Computed values

Calculations on the reaction IMe → C5H7N2* + H* (by C-H scission; IMe = 1,3-dimethylimidazol-2-ylidene) on W(110) (clean surface) (at a gas pressure of 10 Pa, in a 1.13 nm² simulation cell) with transition-state theory on r²SCAN+rVV10 (remark: this method missed its lab check on sticking probabilities) yield a Arrhenius activation energy of the reaction from the adsorbed state (250 °C) of 0.90 eV, a log10 of the prefactor of the reaction from the adsorbed state in s⁻¹ (250 °C) of 12.6, a log10 of the rate constant of the reaction from the adsorbed state in s⁻¹ (250 °C) of 3.9, a log10 of the reverse rate constant in s⁻¹ (250 °C) of -0.9 and a log10 of the reaction probability per collision (250 °C) of 0.0.
With transition-state theory on optB88-vdW//r²SCAN+rVV10, we obtain for the reaction [C6H13S]* + Ru(tmm)(CO)3 → [C6H13S]Ru(tmm)(CO)2* + CO (Ru(tmm)(CO)3 = tricarbonyl(trimethylenemethane)ruthenium) at a full inhibitor layer of hexanethiol (bound by HexSH → C6H13S* + ½ H2; 5.7 per nm²) on bare Ru(0001) (1.57 nm² cell, gas at 10 Pa) (remark: not checked against measurements; a higher saddle may lie on the way; from a constrained structure, not a true saddle; with estimated vibrations) a Arrhenius activation energy of the reaction from the adsorbed state (250 °C) of 2.94 eV, a log10 of the rate constant of the reaction from the adsorbed state in s⁻¹ (250 °C) of -15.9 and a log10 of the reaction probability per collision (250 °C) of -30.6.